Simulation summary

Mn2CoSn (Imm2, no. 44)
functional: r2SCAN+DMFT at 600 K with a fixed double counting
daylight transmittance of a metal's 10 nm film by DMFT: 26 %
paramagnet's gap in DMFT's optics: 0.0 eV
weight of the conductivity under 0.5 eV by DMFT, as a share of the bands': 64 %
absorption coefficient at 5000 nm by DMFT: 21.5 per μm
reflectance at 5000 nm by DMFT: 79 %
solar absorptance of a flat surface by DMFT: 42 %

RhHg3 (Cmmm, no. 65)
functional: r2SCAN+rVV10
bulk modulus: 79 GPa